Simulation summary

When ScGe2SbTe5 [P3m1] (at 2 GPa) is calculated with rev-vdW-DF2, the change in volume is -4.128 %.
When rhombohedral Sr₂HgB₂O₆ [R3̄m, #166] is calculated with PBEsol, the calculated smallest direct gap is 1.565 eV.
When hexagonal Ru₆MoSi₆ [P6/mmm, #191] is calculated with MACE-MPA-0 (machine-learned potential), the formation energy is -0.19 eV/atom.
When calcite-type aluminum orthoborate (+1.5% isotropic strain within the (0001) plane) is calculated with HSE06@PBE, the calculated band gap is 7.90 eV.
When trigonal Na₂CoGaO₄ [P3̄m1, #164] is calculated with PBE, the hole mass (harmonic mean over directions) is 7.045 m_e.
When orthorhombic Ca₂TiSnO₆ [Pmm2, #25] is calculated with PBE (remark: doubtful: it includes the strain energy of another functional's geometry), the formation energy is -2.57 eV/atom.
We ran LDA on Hf3Ta2Ga3 [P63/mcm] and found that its density is 13.16 g/cm³, its mean distance to the nearest neighbour is 2.687 Å, its lattice constant a is 7.762 Å, its lattice constant c is 5.354 Å and its mean distance from the Ta site to its 8 nearest neighbours is 2.718 Å.
We ran GFN1-xTB (tight binding) on rhombohedral ordered Sn₀.₂Ge₀.₈ [R3m, #160] (+2.4% isotropic strain within the (010) plane) and found that its energy relative to the unstrained cell is 10.14 meV/atom and its mean in-plane stress, positive in tension is 2.465 GPa.
When orthorhombic ordered Hf₀.₅Ti₀.₅O₂ [Pmmm, #47] (+1.5% uniaxial strain parallel to [010]) is calculated with PBE, the volume is 11.9 Å³/atom.
We ran B3LYP on orthorhombic La₄Se₃S₂O₂ [Amm2, #38] and found that its calculated smallest direct gap is 2.285 eV.
We ran PBE on orthorhombic dicesium trisulfide [Cmc2₁, #36] and found that its formation energy is -0.84 eV/atom.
We ran PBE on monoclinic ordered Sc₀.₇₅In₀.₂₅N [C2/m, #12] and found that its shortest distance from N to its first shell of neighbours is 2.217 Å and its longest distance from N to its first shell of neighbours is 2.343 Å.
We ran r2SCAN on ScTaO4 [Cmc21] (remark: doubtful: it includes the strain energy of another functional's geometry) and found that its formation energy is -3.36 eV/atom.
We ran PBE+U on MnPbSnO5 [C2/m] and found that its lattice constant a is 13.65 Å, its lattice constant b is 6.895 Å, its lattice constant c is 5.404 Å and its β of the conventional cell is 102.0 °.
When InBi [R-3m] is calculated with PBE, the density of states within about 0.2 eV of the Fermi level is 0.608 states/eV per atom, the mean Fermi velocity is 10.71 10⁵ m/s and the energy relative to the F-43m structure is 63.33 meV/atom.
We ran rev-vdW-DF2 on trigonal GeBiSb₃Te₇ [P3m1, #156] and found that its volume is 32.0 Å³/atom.
We ran LDA on rhombohedral TiCrC₂ [R3̄m, #166] (+0.8% isotropic strain within the (112̄0) plane) and found that its density of states within about 0.2 eV of the Fermi level is 0.489 states/eV per atom and its mean Fermi velocity is 2.796 10⁵ m/s.
When rhombohedral InGaNSb [R3m, #160] (-2.4% uniaxial strain parallel to [0001]) is calculated with PBEsol, the density of states within about 0.2 eV of the Fermi level is 0.202 states/eV per atom and the uniaxial stress, positive in tension is -2.691 GPa.
When monoclinic Sc₅Al₂P₇ [C2/m, #12] (+2% isotropic strain within the (010) plane) is calculated with PET-OMAD-S (machine-learned potential), the volume is 18.2 Å³/atom.
When Ni2PtCuAl2 [P-4m2] (at 10 GPa) is calculated with PET-OMat-S (machine-learned potential), the volume is 14.4 Å³/atom.
We ran PBEsol on dolomite CaMgC₂O₆ (-1.2% isotropic strain within the (0001) plane) and found that its strain normal to the (0001) plane is 1.369 %.
We ran LDA on monoclinic Cd₅HgSe₃Te₃ [Cm, #8] and found that its volume is 30.6 Å³/atom.
We ran MACE-MPA-0 (machine-learned potential) on monoclinic CuZn₅O₆ [Cm, #8] and found that its shear modulus (Hill average) is 33.63 GPa and its Young's modulus (Hill average) is 92.70 GPa.
When trigonal PbZnS₂ [P3m1, #156] is calculated with GLLB-SC, the calculated smallest direct gap is 2.721 eV.